Calculated properties

Task: estimate the DD-r²SCAN result for Re replacing Ti in tetragonal strontium titanate (total spin moment of 1 μB in the +2 charge state and 2 μB in the +1 charge state) (remark: depends on the cell's size; may include a distortion of the host itself; such values missed their lab check).
Answer: lattice relaxation energy in charge state +2, starting from the relaxed structure of charge state +1 0.94 eV, Huang–Rhys factor in charge state +2, starting from the geometry of charge state +1 23, effective phonon energy ħΩ in charge state +2, along the +2/+1 configuration coordinate 31 meV, lattice relaxation energy in charge state +1, starting from the relaxed structure of charge state +2 0.93 eV, Huang–Rhys factor in charge state +1, starting from the geometry of charge state +2 23 and effective phonon energy ħΩ in charge state +1, along the +2/+1 configuration coordinate 32 meV

Task: estimate the r²SCAN+rVV10 on rescaled rev-vdW-DF2 geometries result for the ZrSi2(021) slab with one Mg atom substituted at the Zr site 4.6 Å below its Si-terminated surface (setting with b > a > c) (remark: the same calculation in rev-vdW-DF2 missed its lab check on pure metals).
Answer: energy to replace one zirconium atom with magnesium using the elemental solids as reservoirs 3.22 eV

Q: What does a mean-field microkinetic model on rev-vdW-DF2 (worse than guessing on published processes) give for the Ir(acac)3/N2H4 thermal ALD process for Ir on Ir(211) (doses: 10 Pa for 2 s then 100 Pa for 10 s, with 5 s purges, acac: acetylacetonate) (remark: this model missed its lab check; every site acts as a step edge in the model; the model has no sink for the precursor's carbon, so any that stays limits growth; the precursor may go on decomposing, so the real window may end far lower; the film may be impure)?
A: The ALD window start temperature (temperature scan 50 to 400 °C) is 325 °C.

Task: estimate the rev-vdW-DF2 result for the band of the Si-H stretch of SiH2 bonded to N and O (the higher in wavenumber of 2 such; one mode per cell) at the reacting site before the step O-SiH2(NEt2)* + H2O → O-SiH2(OH)* + HNEt2 (earlier: SiH2(NEt2)2 binds at O-H and loses NEt2 as HNEt2) on amorphous InGaZnO4 with 6.9 OH per nm² (1.2 nm² cell) (remark: not checked against measurements; one small patch, and a learned potential made the glass).
Answer: infrared band strength per cell for out-of-plane polarisation 0.9 km/mol

Q: What does r²SCAN ΔSCF on r²SCAN+rVV10 geometries give for a Zr atom (in Cl3Zr; bonded to 3 Cl, and to 2 Si of the surface) of reacted ZrCl4 (split into Cl3Zr (on Si) and Cl (on Si)) on bare Si(111), with adatoms and rest atoms (2×2) (coverage 0.65 per nm²) (remark: its lab check passed, but had no case like this; the real surface's full reconstruction is left out; its calibration, in a metal, may not carry over; other products may be lower; less sure, as electrons probably drifted into a level that the hole pulls down; less sure for a transition metal in a compound)?
A: The Zr 3d5/2 BE (vs. E_vac of the adsorbate-free surface, one-point calibration to experiment) is 185.70 eV.

Q: What does HSE06 on r²SCAN geometries give for an O atom (bonded to 1 In, 1 Ga and 1 Zn; 3.14 Å from the defect) at an O vacancy holding one H (charge -1; as H on metal; the missing O was bonded to 1 In and 2 Zn; nearest metals Zn at 1.8 Å, In at 1.9 Å, Zn at 1.9 Å, In at 3.1 Å and Ga at 3.5 Å) in a-In–Ga–Zn–O with cation ratio In:Ga:Zn = 3:1:2 (remark: such values missed their lab check; a learned potential made the glass; it may ionize in a larger cell; metals trap two of the electrons, and in HSE06 such forms are almost never as stable as charge +1)?
A: The ¹⁷O quadrupole coupling C_Q (eQV_zz/h) is 5.41 MHz.

Task: estimate the rev-vdW-DF2//r²SCAN+rVV10 result for the etch step *TaOF + *F → TaOF2(g) (the Ta is an adatom, and takes F from the terrace) on Ta(110) with a terrace F density of 3.3 per nm² (1.23 nm² surface cell) (remark: not checked against measurements; its electronic state is in doubt).
Answer: ΔE‡ 0.88 eV and reverse barrier from the adsorbed products 0.05 eV

Q: What does r²SCAN with HSE06 band edges + a polaron self-interaction correction give for Hf on Zn's site in MgZn7Se8 (F-43m) (an ordered alloy, on the 4b site with 4 Se neighbours at a mean 2.47 Å) (remark: a lower state may be missing)?
A: The ZPL (h⁺ capture at q = +1) is 1.69 eV, the Franck–Condon shift for hole capture at charge +1 is 0.28 eV, the avg. phonon energy (h⁺ capture at q = +1) is 25 meV, the lower bound on the Huang–Rhys factor S for hole capture in charge state +1 is 11.1, the classical nonradiative hole-trapping barrier (defect charge +1 before capture) is 1.82 eV and the full width at half maximum of the emission band at 300 K for hole capture at charge +1 is 0.29 eV.

Q: What does r²SCAN-D4//ωB97X-D3(BJ) give for the reactant complex of the gas-phase abstraction CuI + SiCl3 → Cu + SiCl3I (spin multiplicity 2) (remark: not checked against measurements)?
A: The relative enthalpy at 298 K (vs. separated reactants) is -151.1 kJ mol⁻¹.

Q: What does PBE0-D3(BJ)/SMD//B3LYP-D4 give for the aqueous cleavage of the Si-O bond of Si(CH3)2-O in the ring Si(CH3)2O(SiH2O) (a cluster model of a low-k organosilicate) by HF (associative pathway, 3 additional explicit waters, etchant concentration 1 mol/L) (remark: this method missed its lab check; a structure keeps a stray imaginary mode)?
A: The ΔG‡ at 25 °C (maximum rise in G from the reactants or any prior minimum) is 38.2 kJ mol⁻¹ and the per-bond log10 TST rate (rate in s⁻¹) for 1 M etchant at T = 25 °C is 6.1.

Task: estimate the DLPNO-CCSD(T)/CBS//B3LYP-D4 plus ωB97M-V/SMD solvation result for the reaction CH3C(O)OOH + SiF3(Si(GeH3)3) → CH3COOH + SiF3(OSi(GeH3)3) in aqueous solution (1 M in pure H2O, no dissociation, no explicit solvent waters) (remark: checked against only a few measurements).
Answer: reaction Gibbs energy Δ_rG at 25 °C -513.9 kJ mol⁻¹

Q: What does r²SCAN+rVV10 on rev-vdW-DF2 geometries give for an ordered monolayer of the amine C10H6F17N (R-NH2 → RNH2*, R = 1H,1H,2H,2H-perfluorodecyl) on uncoated rutile-phase TiO2(110) (coverage 3.49 molecules nm⁻², 2 per surface cell) (remark: this kind of calculation missed its lab check; sensitive to the slab's thickness; such changes were mostly too negative)?
A: The WF shift vs. uncoated substrate (flat-band vacuum-level step) is -0.77 eV.